Simulation summary

BaPdSiGe2 in I4mm, No. 107 (+0.75% isotropic strain within the (001) plane) was studied in v2-sregTM, where its theoretical band gap equals 0.00 eV.